Computed values

crystal, symmetry, system, method, remark, result
monoclinic hafnia, -, "interstitial Ru, net spin 2 μB at charge +4 and 1 μB at charge +3", HISS, an unsure charge correction; such values missed their lab check, vertical emission energy if radiative (electron capture at charge +4) 4.23 eV; vertical photoionization energy (electron release from charge +3) 6.27 eV
beta-silicon nitride, "P63/m, hexagonal", "interstitial Rh, net spin 2 μB at charge +1 and 1 μB at charge 0", DD-r²SCAN, such values missed their lab check, vertical emission energy if radiative (electron capture at charge +1) 2.23 eV; vertical photoionization energy (electron release from charge 0) 4.21 eV; vertical emission energy if radiative (hole capture at charge 0) 2.74 eV; vertical photoionization energy (hole release from charge +1) 4.72 eV
4H-silicon carbide, -, "defect pair of an O atom occupying a C lattice site and a vacancy on the Si sublattice, on the hexagonal site of C and the quasi-cubic site of Si, net spin 1 μB at charge -1 and 0 μB at charge -2", r2SCAN, such energies were too low in their lab check, vertical emission energy if radiative (electron capture at charge -1) 0.28 eV; vertical photoionization energy (electron release from charge -2) 0.92 eV; vertical emission energy if radiative (hole capture at charge -2) 1.69 eV; vertical photoionization energy (hole release from charge -1) 2.33 eV
alpha-quartz silica, "P3221, trigonal", "C atom occupying an O lattice site, net spin 0 μB at charge +2 and 1 μB at charge +1", HISS, one charge is never the lowest (negative U); such values missed their lab check, vertical emission energy if radiative (electron capture at charge +2) 4.51 eV; vertical photoionization energy (electron release from charge +1) 7.77 eV; vertical emission energy if radiative (hole capture at charge +1) 1.20 eV; vertical photoionization energy (hole release from charge +2) 4.47 eV